{"formula": "AgIrMoW", "sg": "Pmm2, #25", "xc": "DFT-PBEsol", "K0 [GPa]": 257}
{"formula": "ordered ZnGeSb1.5As0.5", "sg": "C2, #5", "xc": "DFT-HSE06", "E_form [eV per atom]": -0.10}
{"formula": "TlAsTe2", "sg": "R3m", "case": "(11-20) surface, 4.2 Å film", "xc": "DFT-HSE06", "calculated Eg^dir [eV]": 1.704}
{"formula": "GaIn2Sb3", "sg": "Imm2, #44", "case": "(010) surface plane, 6.8 Å film", "xc": "DFT-r2SCAN", "γ_surf [J m⁻²]": 0.51}
{"formula": "trigonal Cl6InNa3", "case": "(0001) surface plane, 12.4 Å film", "xc": "r2SCAN+D4", "γ_surf [J m⁻²]": 0.16}
{"formula": "Ga2Pd7Sc", "sg": "I4/mmm, #139", "case": "(100) surface plane, 8.0 Å film", "xc": "vdW-DF", "work function [eV]": 4.30}
{"formula": "Ir5ZnAl4", "sg": "P4/mmm", "xc": "DFT-PBEsol", "density of states within about 0.4 eV of the Fermi energy [states/eV per atom]": 0.162}
{"formula": "Ce2OS3", "sg": "Pn-3m, #224", "xc": "mTASK", "calculated band gap [eV]": 1.24}
{"formula": "Be4Sn4P6BiSb", "sg": "P1", "xc": "DFT-r2SCAN", "electron band mass [m_0]": 0.37}
{"formula": "Fe2CoPt2Ni", "sg": "P4mm", "xc": "PET-OMat-S (machine-learned potential)", "elastic stiffness c44 [GPa]": 113.2, "Poisson's ratio (Voigt–Reuss–Hill average)": 0.129, "longitudinal wave speed cL in a polycrystal [km/s]": 3.967, "aggregate shear-wave velocity VS [km/s]": 2.590, "ΘD (elastic) [K]": 359.8}
{"formula": "ordered CdSe0.5Te0.5", "sg": "P4/nmm, #129", "case": "(100) surface plane, 4.2 Å film", "xc": "DFT-PBEsol", "valence band maximum below the vacuum level [eV]": 4.65}
{"formula": "B2O6U", "case": "neutral vacant O site (next to 1 U) in a sheet, 27-atom cell", "xc": "DFT-HSE06", "remark": "doubtful", "electron affinity [eV]": 4.93}
{"formula": "RhSbZn", "sg": "F-43m, #216", "case": "(110) surface plane, 12.8 Å film", "xc": "MVS", "density of states within about 0.2 eV of the Fermi energy [states/eV per atom]": 0.492}
{"formula": "Zr3Ti3Au2", "sg": "Pmm2", "case": "neutral Zr vacancy (site 2 of 2), 32-atom cell, from the pure elements", "xc": "DFT-PBEsol", "formation energy E_f [eV]": 1.93}
{"formula": "N6NbTi3Zr2", "sg": "P3m1, #156", "case": "substitutional Sn on the Zr site (site 1 of 2), 1 in 8", "xc": "DFT (LDA)", "density of states within about 0.4 eV of the Fermi energy [states/eV per atom]": 0.393}
{"formula": "La3N3Pd2Si2", "sg": "I4/mmm, #139", "case": "(100) surface plane, 3.9 Å film", "xc": "PET-OMAD-S (machine-learned potential)", "γ_surf [J m⁻²]": 0.94}